Computed values

4H-SiC:Ga (P63mc, [Ga] = 3.0×10²¹ cm⁻³, 6.25% of Si sites), neutral dopant in a periodic supercell, hexagonal site with 4 C neighbors, undoped r2SCAN lattice parameters, 3m site symmetry, without SOC
functional: r2SCAN
remark: not checked against measurements; another form is close in energy, and other methods may prefer it; its carriers are neither clearly free nor bound
shift on doping of the fourth-lowest level into which the conduction band edge splits: 0.507 eV
spectral weight of the fourth-lowest level into which the conduction band edge splits: 8 %

gas-phase dissociative ionization e⁻ + AlCl(NHMe) → AlCl + NHMe⁺ (rearranged) + 2 e⁻
functional: ωB97M-V//ωB97X-D3(BJ)
remark: not checked against measurements
thermochemical threshold E_th(0 K): 7.91 eV

a-In–Ga–Zn–O with cation ratio In:Ga:Zn = 10:1:1, In atom (bonded to 5 O; 3.96 Å from the defect) at interstitial H (charge -1; as a hydroxyl; nearest metals Ga at 2.4 Å, In at 2.4 Å, Zn at 2.6 Å, In at 2.8 Å and In at 3.1 Å)
functional: LAK on r2SCAN geometries
remark: such values missed their lab check, which had only other elements; a learned potential made the glass; metals trap two of the electrons, and in HSE06 such forms are almost never as stable as charge +1; includes a lasting rearrangement of the glass
¹¹⁵In C_Q: 241 MHz

reaction AlCl* → Al* + Cl* on Al/Ni-terminated NiAl(110) precovered with 10.7 O per nm², surface cell area 0.94 nm²
functional: RPBE//rev-vdW-DF2
remark: the surface itself rearranges; only an estimate, as no saddle converged; the clean surface's value is doubtful; the top lies below the separated reactants or products
ΔE_TS relative to the clean surface (gas-phase reference for both): -1.66 eV

a-InGaZnO4 (cooling rate 270 K/ps), In atom (with a share of the trapped electrons; neighbours O at 2.07, 2.30 and 2.56 Å; H at 2.07 Å; nearest metal In at 2.84 Å; 1.93 Å from the defect) at an O vacancy holding one H (charge -1; as H on metal; the missing O was bonded to 2 In and 1 Zn; nearest metals In at 1.9 Å, In at 2.0 Å, In at 2.6 Å, Ga at 3.2 Å and Ga at 3.3 Å)
functional: r2SCAN ΔSCF
remark: not checked against measurements; a learned potential made the glass; metals trap two of the electrons, and in HSE06 such forms are almost never as stable as charge +1; includes a lasting rearrangement of the glass; without the cell's charged background, about 0.2 eV higher per unit of positive charge
ΔBE(In 3d) relative to the In mean in the defect-free film: -0.15 eV

Ge(100)-(2×1), with one Cl on each dimer atom, etch step (*Ge)2(*GeCl)GeCl → the surface without it + GeCl2(g) (GeCl2 leaving, with its neighbour's Cl), 1.28 nm² cell
functional: r2SCAN+rVV10
remark: for the first to leave a perfect terrace
ΔZPE of reaction with the products at infinite separation: -0.08 eV

gaseous AlH(vinyl), name: hydrido(vinyl)aluminium
functional: ωB97M-V//ωB97X-D3(BJ)
remark: not checked against measurements
vertical IP: 7.31 eV
adiabatic ionisation potential (AIP): 6.50 eV
vertical electron affinity (VEA): 0.69 eV
adiabatic electron affinity: 1.13 eV
vertical electron detachment energy of the anion: 1.42 eV

reaction Ti(N(CH3)2)2(NH2)Cl* → Ti(N(CH3)2)2(NH)Cl* + H* on N/Ti-terminated TiN(100)
functional: r2SCAN+rVV10//rev-vdW-DF2
remark: this method puts whole depositions too far uphill
reaction energy relative to isolated adsorbed species, without coadsorbate interactions: 0.30 eV

a-In–Ga–Zn–O with cation ratio In:Ga:Zn = 2:1:1, O atom (bonded to 2 In and 1 Ga; 3.20 Å from the defect) at interstitial H (charge +1; as a hydroxyl; nearest metals In at 2.6 Å, Ga at 2.6 Å, In at 2.6 Å, Ga at 2.6 Å and In at 2.9 Å)
functional: HSE06 on r2SCAN geometries
remark: such values missed their lab check; a learned potential made the glass; includes a lasting rearrangement of the glass
nuclear quadrupole coupling constant C_Q of ¹⁷O: 5.63 MHz

SiH2I on Si-terminated Mo3Si(110)
functional: rev-vdW-DF2
remark: some starts fell apart, so it may be short-lived
shortest interfacial Si–Mo bond, adsorbate Si to surface Mo: 2.52 Å
shortest interfacial I–Mo bond, adsorbate I to surface Mo: 2.94 Å
longest silicon-hydrogen bond length in the adsorbate: 1.51 Å
Si–I bond length in the adsorbate: 2.68 Å

the reaction P2* → 2 P* on Ir(111)
functional: harmonic transition-state theory on optB88-vdW//rev-vdW-DF2
remark: the same calculation in rev-vdW-DF2 missed its lab check on barriers
log10 of the forward rate constant in s⁻¹ at 200 °C: 12.0
log10 of the forward rate constant in s⁻¹ at 300 °C: 12.1
log10 of the forward rate constant in s⁻¹ at 400 °C: 12.2
log10(k_rev/s⁻¹) at 300 °C, per site at unit coverages: 1.9

P in place of one Si atom in the top plane of the Si-terminated MnP-type RhSi(011) surface, b < a < c setting
functional: RPBE on rescaled rev-vdW-DF2 geometries
remark: the same calculation in rev-vdW-DF2 missed its lab check on pure metals
E_subst for P replacing Si, with μ(P) = E(PH3, gas) − (3/2)E(H2, gas) and μ(Si) = E(solid Si) per atom: 0.06 eV
segregation energy relative to the equivalent site 4.2 Å below the surface (negative if this site is favored): -0.27 eV

bare Ru(0001), one impact of a neutral 25 eV F atom, incident along the normal, aimed at a point 0.1 Å from the highest Ru atom, on a line that passes 0.10 Å from Ru at the top and 1.48 Å from Ru 2.0 Å below the top, slab at 0 K
functional: r2SCAN molecular dynamics
remark: not checked against measurements; one trajectory, not a mean
substrate broken-bond count (final state): 0.00

the gas-phase reaction Pt(CH3)2(CO)2 → Pt(CO)2 + C2H6
functional: transition-state theory on ωB97M(2)//PBE0-D3(BJ) with Lindemann falloff
remark: the same calculation in ωB97M-V missed its lab check on main-group rates
log10 of the rate constant in s⁻¹ at 300 °C in 100 Pa of N2: -5.0

wurtzite Ga0.75Sc0.25N with compensating vacancies on 2.08% of the cation sites and compensating vacancies on 2.08% of the N sites, stress-free, one quasi-random Ga35Sc12N47 cell
functional: r2SCAN+rVV10
remark: this method missed its lab check
basal-plane high-frequency permittivity ε_∞,11, 3 ∥ c: 5.72
extraordinary component of the high-frequency dielectric tensor, E ∥ c: 5.85

a-In–Ga–Zn–O with cation ratio In:Ga:Zn = 1:1:4, Zn atom (bonded to 4 O; 2.73 Å from the defect) at interstitial H (charge +1; as a hydroxyl; nearest metals Zn at 2.5 Å, Zn at 2.5 Å, Zn at 2.6 Å, Zn at 2.7 Å and Ga at 3.2 Å)
functional: r2SCAN
remark: not checked against measurements; a learned potential made the glass; without the cell's charged background, about 0.2 eV higher per unit of positive charge; with the core hole its sign may differ
Zn 1s BE shift (initial state only) vs. mean Zn BE of the defect-free film: 0.03 eV
Zn 1s binding energy shift in the initial-state approximation, relative to the same atom without the defect: 0.12 eV

wz-Al0.75Sc0.25N:Zn,Hf with 8.33% Zn and 8.33% Hf as percentages of all cation sites, cell and ions relaxed to zero stress, single Al28Sc12Hf4Zn4N48 SQS cell
functional: r2SCAN+rVV10
effective coordination number of zinc: 3.9
mean bond length around Zn: 2.050 Å
effective coordination number of nitrogen: 3.8
mean bond length around N: 1.954 Å

P21/c phase of HfO2, epitaxially strained to the (001) plane of the polar phase at +2% biaxial strain, in its own lowest-energy orientation
functional: LDA
remark: not checked against measurements
energy referenced to the polar Pca21 film: -82.9 meV per formula unit

bare W(110), reaction Ta(NMe2)5 → Ta(NMe2)4* + NMe2* (Ta(NMe2)5 = pentakis(dimethylamido)tantalum) at a full inhibitor layer of bis(dimethylamino)dimethylsilane (bound by SiMe2(NMe2)2 → SiC4H12N* + C2H6N*; 1.3 per nm²), 1.48 nm² cell, gas at 10 Pa
functional: transition-state theory on r2SCAN+rVV10
remark: not checked against measurements; the inhibitors move aside, over an unknown barrier; with estimated vibrations
Arrhenius activation energy at 250 °C, relative to the adsorbed state: 2.89 eV
log10 A (s⁻¹), reaction from the adsorbed state, 250 °C: 9.6
log10 of the first-order rate constant for reaction of the adsorbed species, in s⁻¹, at 250 °C: -18.2
log10 of the fraction of impinging molecules that react at 250 °C: -31.8

wurtzite AlN doped with 41.7% Sc on the cation sites, (0001) film, biaxial strain ε = +1%, one quasi-random cation arrangement in an Al28Sc20N48 cell
functional: r2SCAN+rVV10
remark: this method missed its lab check
basal-plane high-frequency permittivity ε_∞,11, 3 ∥ c: 5.17
extraordinary component of the high-frequency dielectric tensor, E ∥ c: 5.47

zinc-blende SiGe in F-43m, no. 216, P dopant on a Si site (P_Si), an ordered alloy, charge +1, atom: P with 4 Ge at 2.41 Å, part of the defect
functional: PBEsol ΔSCF on r2SCAN geometries
remark: such values missed their lab check, which had only other elements; metastable, as the same atoms form a lower defect; one k-point can split like atoms by about 0.3 eV
P 2p BE shift referenced to the phosphorus-on-germanium defect with charge +1: -0.24 eV

gas-phase dissociation nPrCHO⁺ → CH3CH2CHCHO + H⁺, parent molecule: butanal
functional: ωB97M-V//ωB97X-D3(BJ)
remark: not checked against measurements
dissociation energy at 0 K: 7.53 eV

gaseous CH3CH(CH3)NCHCHNH
functional: PBE0-D3(BJ)
r_min(C–H): 1.090 Å
d_max(C-H): 1.10 Å
r_min(C–C): 1.470 Å
longest carbon-carbon bond length: 1.52 Å
r_min(C–N): 1.260 Å
d_max(C-N): 1.45 Å

(101)-oriented α-cristobalite SiO2 with a single-silanol surface concentration of 4.9 × 10¹⁴ cm⁻², surface O atom (bonded to H and Si, and to Hf of the adsorbate; level with the adsorbate-free surface's top heavy atom) beside the adsorbed product of the step O-Hf(OMe)3* → O-HfH(OMe)2* + H2C=O (earlier: Hf(OMe)4 monomer binds at O-H and loses OMe as MeOH), surface coverage 0.61 nm⁻²
functional: HSE06 ΔSCF on r2SCAN+rVV10 geometries
remark: its lab check passed, but had no case like this; the product may have lower forms
O 1s core-level binding energy (CLBE, from the surface's pre-adsorption vacuum level, aligned to one measured peak): 539.66 eV
ΔBE(O 1s) vs. the substrate peak: 1.71 eV